DFT results

Within r2SCAN+rVV10, a 2-atom Co cluster on monolayer h-BN (lowest form found, unreacted with the surface) (remark: this method missed its lab check) is found to have an energy released per atom when isolated adatoms aggregate into the cluster (positive if exothermic) of 0.85 eV, a single-atom removal energy, referenced to an isolated adatom on the surface of 1.70 eV and an average energy per atom needed to remove all atoms of the cluster from the surface to vacuum as free atoms of 1.60 eV.

Within r2SCAN+rVV10, Rh 2-mer on Si(111) with a complete CH3 termination of one CH3 on every top Si atom (lowest form found, unreacted with the surface) (remark: this method missed its lab check; may include a change of the surface itself; an atom lies within the surface; includes the cost of raising sunken adatoms to the surface; rests on an intact structure that is metastable against reacting with the surface) is found to have an energy released per atom when isolated adatoms aggregate into the cluster (positive if exothermic) of -2.53 eV and a single-atom removal energy, referenced to an isolated adatom on the surface of -5.06 eV.

Ni_6 cluster supported on a WS2 monolayer (lowest form found, unreacted with the surface) was studied in DFT-PBEsol (remark: the same calculation in r2SCAN+rVV10 missed its lab check), where its energy released per atom when isolated adatoms aggregate into the cluster (positive if exothermic) equals 0.16 eV, its single-atom removal energy, referenced to an isolated adatom on the surface equals 0.17 eV, its per-atom energy with the bulk metal as zero equals 1.49 eV, its average energy per atom needed to remove all atoms of the cluster from the surface to vacuum as free atoms equals 3.97 eV, its ΔE of fission into supported clusters of size 4 and 2 equals 0.34 eV and its ΔE of fission into supported clusters of size 3 and 3 equals 0.27 eV.

Within DFT-PBEsol, Ru_2 on bare β-Mo2N-type tetragonal W2N(001) (lowest form found, unreacted with the surface) (remark: the same calculation in r2SCAN+rVV10 missed its lab check; rests on an intact structure that is metastable against reacting with the surface; the surface is metastable, as it has a lower form) is found to have an energy released per atom when isolated adatoms aggregate into the cluster (positive if exothermic) of -0.14 eV, a single-atom removal energy, referenced to an isolated adatom on the surface of -0.29 eV, a per-atom energy with the bulk metal as zero of 1.30 eV and an average energy per atom needed to remove all atoms of the cluster from the surface to vacuum as free atoms of 6.47 eV.

a supported Au_6 cluster on hydroxylated α-Al2O3(0001) at a bridging-OH density of 15.3 nm⁻² (lowest form found, unreacted with the surface) was studied in r2SCAN+rVV10 (remark: this method missed its lab check; a larger cell may hold a lower, longer shape; the flat form isn't level), where its energy released per atom when isolated adatoms aggregate into the cluster (positive if exothermic) equals 1.42 eV, its single-atom removal energy, referenced to an isolated adatom on the surface equals 2.24 eV, its per-atom energy with the bulk metal as zero equals 1.37 eV, its average energy per atom needed to remove all atoms of the cluster from the surface to vacuum as free atoms equals 2.45 eV, its ΔE of fission into supported clusters of size 4 and 2 equals 1.18 eV and its ΔE of fission into supported clusters of size 3 and 3 equals 2.66 eV.

6-atom Ag nucleus on an Al(111) substrate (lowest form found, unreacted with the surface) was studied in DFT-PBEsol (remark: the same calculation in r2SCAN+rVV10 missed its lab check; a larger cell may hold a lower, longer shape), where its energy released per atom when isolated adatoms aggregate into the cluster (positive if exothermic) equals 0.37 eV, its single-atom removal energy, referenced to an isolated adatom on the surface equals 0.55 eV, its per-atom energy with the bulk metal as zero equals 0.21 eV, its average energy per atom needed to remove all atoms of the cluster from the surface to vacuum as free atoms equals 2.87 eV, its ΔE of fission into supported clusters of size 4 and 2 equals 0.76 eV and its ΔE of fission into supported clusters of size 3 and 3 equals 0.68 eV.

Within HSE06+D3(BJ)//r2SCAN+rVV10, a 2-atom silver cluster adsorbed on the hydrogen-passivated 4H-SiC(0001) surface (one H per outermost Si) (lowest form found, unreacted with the surface) (remark: the same calculation in r2SCAN+rVV10 missed its lab check) is found to have an energy released per atom when isolated adatoms aggregate into the cluster (positive if exothermic) of 0.74 eV, a single-atom removal energy, referenced to an isolated adatom on the surface of 1.47 eV and an average energy per atom needed to remove all atoms of the cluster from the surface to vacuum as free atoms of 1.12 eV.

Ir_2 on clean GaN(10-10) (lowest form found, unreacted with the surface) was studied in r2SCAN+rVV10 (remark: this method missed its lab check), where its energy released per atom when isolated adatoms aggregate into the cluster (positive if exothermic) equals 1.02 eV, its single-atom removal energy, referenced to an isolated adatom on the surface equals 2.04 eV, its per-atom energy with the bulk metal as zero equals 2.78 eV and its average energy per atom needed to remove all atoms of the cluster from the surface to vacuum as free atoms equals 4.80 eV.

Within DFT-PBEsol, 4-atom W nucleus on a Cu(111) substrate (lowest form found, unreacted with the surface) (remark: the same calculation in r2SCAN+rVV10 missed its lab check; rests on an intact structure that is metastable against reacting with the surface) is found to have an energy released per atom when isolated adatoms aggregate into the cluster (positive if exothermic) of 2.90 eV, a single-atom removal energy, referenced to an isolated adatom on the surface of 3.55 eV, a per-atom energy with the bulk metal as zero of 2.67 eV, an average energy per atom needed to remove all atoms of the cluster from the surface to vacuum as free atoms of 6.47 eV and a ΔE of fission into supported clusters of size 2 and 2 of 3.91 eV.

a 4-atom Ta cluster on bare TaC(100) (lowest form found, unreacted with the surface) was studied in RPBE (remark: the same calculation in r2SCAN+rVV10 missed its lab check), where its energy released per atom when isolated adatoms aggregate into the cluster (positive if exothermic) equals 1.71 eV, its per-atom energy with the bulk metal as zero equals 1.28 eV, its average energy per atom needed to remove all atoms of the cluster from the surface to vacuum as free atoms equals 6.20 eV and its ΔE of fission into supported clusters of size 2 and 2 equals 2.96 eV.

Ti_2 on clean TiN(100) (lowest form found, unreacted with the surface) was studied in RPBE (remark: the same calculation in r2SCAN+rVV10 missed its lab check), where its energy released per atom when isolated adatoms aggregate into the cluster (positive if exothermic) equals 0.72 eV, its single-atom removal energy, referenced to an isolated adatom on the surface equals 1.44 eV, its per-atom energy with the bulk metal as zero equals 1.63 eV and its average energy per atom needed to remove all atoms of the cluster from the surface to vacuum as free atoms equals 3.18 eV.

Within r2SCAN+rVV10, Ir_6 on α-cristobalite SiO2(101) with 4.9 Cl/nm² (lowest form found, unreacted with the surface) (remark: this method missed its lab check; rests on an intact structure that is metastable against reacting with the surface) is found to have an energy released per atom when isolated adatoms aggregate into the cluster (positive if exothermic) of 2.58 eV, a per-atom energy with the bulk metal as zero of 3.39 eV, an average energy per atom needed to remove all atoms of the cluster from the surface to vacuum as free atoms of 4.18 eV, a ΔE of fission into supported clusters of size 4 and 2 of 4.74 eV and a ΔE of fission into supported clusters of size 3 and 3 of 5.33 eV.

Within RPBE, supported Pt_2 cluster on bare β-phase Mo2N(001) (lowest form found, unreacted with the surface) (remark: the same calculation in r2SCAN+rVV10 missed its lab check; rests on an intact structure that is metastable against reacting with the surface; the flat form may be barely stable, or a saddle) is found to have an energy released per atom when isolated adatoms aggregate into the cluster (positive if exothermic) of -0.78 eV, a single-atom removal energy, referenced to an isolated adatom on the surface of -1.56 eV, a per-atom energy with the bulk metal as zero of 0.48 eV and an average energy per atom needed to remove all atoms of the cluster from the surface to vacuum as free atoms of 4.35 eV.

4-atom Ag nucleus on a Ta(110) substrate (lowest form found, unreacted with the surface) was studied in RPBE (remark: the same calculation in r2SCAN+rVV10 missed its lab check), where its energy released per atom when isolated adatoms aggregate into the cluster (positive if exothermic) equals -0.04 eV, its single-atom removal energy, referenced to an isolated adatom on the surface equals -0.04 eV, its per-atom energy with the bulk metal as zero equals -0.54 eV, its average energy per atom needed to remove all atoms of the cluster from the surface to vacuum as free atoms equals 2.55 eV and its ΔE of fission into supported clusters of size 2 and 2 equals -0.03 eV.

Within r2SCAN+rVV10, 4-atom rhodium cluster on the (111) surface of rhodium (lowest form found, unreacted with the surface) (remark: this method missed its lab check; the slab's magnetism may be an artefact; its magnetic state differs between methods) is found to have an energy released per atom when isolated adatoms aggregate into the cluster (positive if exothermic) of 0.67 eV, a single-atom removal energy, referenced to an isolated adatom on the surface of 0.93 eV, a per-atom energy with the bulk metal as zero of 0.95 eV, an average energy per atom needed to remove all atoms of the cluster from the surface to vacuum as free atoms of 4.83 eV and a ΔE of fission into supported clusters of size 2 and 2 of 1.37 eV.

the Co_4 cluster on a 1T-PtSe2 monolayer (lowest form found, unreacted with the surface) was studied in rev-vdW-DF2 (remark: the same calculation in r2SCAN+rVV10 missed its lab check; rests on an intact structure that is metastable against reacting with the surface; a cluster reacted with the surface in this method; the heaped form may be barely stable, or a saddle; the flat form isn't level), where its energy released per atom when isolated adatoms aggregate into the cluster (positive if exothermic) equals 0.65 eV, its per-atom energy with the bulk metal as zero equals 2.02 eV, its average energy per atom needed to remove all atoms of the cluster from the surface to vacuum as free atoms equals 3.15 eV and its ΔE of fission into supported clusters of size 2 and 2 equals 1.96 eV.

Within DFT-PBEsol, Mn_2 cluster supported on a MoS2 monolayer (lowest form found, unreacted with the surface) (remark: the same calculation in r2SCAN+rVV10 missed its lab check; rests on an intact structure that is metastable against reacting with the surface) is found to have an energy released per atom when isolated adatoms aggregate into the cluster (positive if exothermic) of 0.67 eV, a single-atom removal energy, referenced to an isolated adatom on the surface of 1.34 eV and an average energy per atom needed to remove all atoms of the cluster from the surface to vacuum as free atoms of 2.05 eV.

a 2-atom Co cluster on bare MgO(100) (lowest form found, unreacted with the surface) was studied in HSE06+D3(BJ)//r2SCAN+rVV10 (remark: the same calculation in r2SCAN+rVV10 missed its lab check), where its energy released per atom when isolated adatoms aggregate into the cluster (positive if exothermic) equals 0.25 eV, its single-atom removal energy, referenced to an isolated adatom on the surface equals 0.51 eV and its average energy per atom needed to remove all atoms of the cluster from the surface to vacuum as free atoms equals 1.51 eV.

a supported Au2 cluster on the bare (10-10) facet of ZnO in the wurtzite (B4) structure (lowest form found, unreacted with the surface) was studied in r2SCAN+rVV10 (remark: this method missed its lab check), where its energy released per atom when isolated adatoms aggregate into the cluster (positive if exothermic) equals 0.88 eV, its single-atom removal energy, referenced to an isolated adatom on the surface equals 1.77 eV, its per-atom energy with the bulk metal as zero equals 1.17 eV and its average energy per atom needed to remove all atoms of the cluster from the surface to vacuum as free atoms equals 2.65 eV.

Within rev-vdW-DF2, the m-HfO2(-111)-supported Ni_2 cluster (bare support) (lowest form found, unreacted with the surface) (remark: the same calculation in r2SCAN+rVV10 missed its lab check; rests on an intact structure that is metastable against reacting with the surface) is found to have an energy released per atom when isolated adatoms aggregate into the cluster (positive if exothermic) of 0.86 eV and a single-atom removal energy, referenced to an isolated adatom on the surface of 1.72 eV.

Within HSE06+D3(BJ)//r2SCAN+rVV10, Cu_6 cluster supported on a WSe2 monolayer (lowest form found, unreacted with the surface) (remark: the same calculation in r2SCAN+rVV10 missed its lab check) is found to have an energy released per atom when isolated adatoms aggregate into the cluster (positive if exothermic) of 1.18 eV, an average energy per atom needed to remove all atoms of the cluster from the surface to vacuum as free atoms of 2.23 eV and a ΔE of fission into supported clusters of size 4 and 2 of 2.40 eV.

Ir_5 cluster on the bare WC(0001) surface with W as the outermost layer (lowest form found, unreacted with the surface) was studied in DFT-PBEsol (remark: the same calculation in r2SCAN+rVV10 missed its lab check; a larger cell may hold a lower, longer shape), where its energy released per atom when isolated adatoms aggregate into the cluster (positive if exothermic) equals 0.27 eV, its single-atom removal energy, referenced to an isolated adatom on the surface equals 0.37 eV, its per-atom energy with the bulk metal as zero equals -0.01 eV, its average energy per atom needed to remove all atoms of the cluster from the surface to vacuum as free atoms equals 8.38 eV and its ΔE of fission into supported clusters of size 3 and 2 equals 0.70 eV.

a 2-atom nickel cluster on oxygen-covered Ru(0001) (1/4 monolayer, hcp hollows, 2×2) (lowest form found, unreacted with the surface) was studied in RPBE (remark: the same calculation in r2SCAN+rVV10 missed its lab check), where its energy released per atom when isolated adatoms aggregate into the cluster (positive if exothermic) equals 0.07 eV, its single-atom removal energy, referenced to an isolated adatom on the surface equals 0.15 eV, its per-atom energy with the bulk metal as zero equals 1.03 eV and its average energy per atom needed to remove all atoms of the cluster from the surface to vacuum as free atoms equals 3.10 eV.

Within r2SCAN+rVV10, 2-atom Pt nucleus on a Ti(0001) substrate (lowest form found, unreacted with the surface) (remark: this method missed its lab check; the slab's magnetism may be an artefact) is found to have an energy released per atom when isolated adatoms aggregate into the cluster (positive if exothermic) of 0.10 eV, a single-atom removal energy, referenced to an isolated adatom on the surface of 0.21 eV, a per-atom energy with the bulk metal as zero of -1.19 eV and an average energy per atom needed to remove all atoms of the cluster from the surface to vacuum as free atoms of 7.30 eV.